Simulation summary

a free-standing (0001) film of 7 cation layers cut from wurtzite (P63mc) AlN (2×2 cell, with 3 × (OH⁻ added on the positive face and H⁺ added on the negative face), doped with 1 Lu for Al per 33 Å² cell, dopants in the outermost cation layer at the polarization's negative face) was studied in r2SCAN+rVV10 (remark: this method missed its lab check), where its E_seg(Lu) vs. slab center, negative means segregation is favored equals 0.137 eV per Lu.
a free-standing (101) film of 6 cation layers cut from tetragonal (P42/nmc) ZrO2 (indexed on a 3.6 × 3.6 × 5.2 Å cell, bare, doped with 2 Lu for Zr and 1 O vacancy per 45 Å² cell, dopants in the second cation layer) was studied in r2SCAN on r2SCAN+rVV10 geometries (remark: the same calculation in r2SCAN+rVV10 missed its lab check; the doped film is only metastable with the dopants in the middle), where its E_seg(Lu) vs. slab center, negative means segregation is favored equals -0.452 eV per Lu.